formula; system; method; remark; change in the cell's outward dipole (after the step, with any gaseous product gone, from the surface before the step) [e Å]
amorphous SiO2 with 2.1 OSiMe3 and 2.1 OH per nm²; etch step (*O)3Si(OH) + HF(g) + HF(g) → (*O)2SiF(OH) + *OH + HF(g) (HF breaking the Si-O back bond, with a second HF as the proton's relay), at the Si that starts bonded to O at 1.60, O at 1.61, O at 1.62 and O at 1.65 Å, whose 1.60 Å bond breaks, 1.45 nm² cell; r2SCAN+rVV10; "one patch of a glass that a learned potential made; one site of one small amorphous model"; 0.05